First-principles data

We ran DFT (PBEsol) on antifluorite Li<sub>2</sub>Te [Fm-3m] (under 2 GPa pressure) and found that its frequency of the lowest Γ-point optical mode (negative values denote imaginary frequencies) is 291.4 1/cm, its mean clamped-ion dielectric constant is 5.176, its mean long-wavelength refractive index is 2.275 and its birefringence Δn (n<sub>e</sub> − n<sub>o</sub>) is 0.000.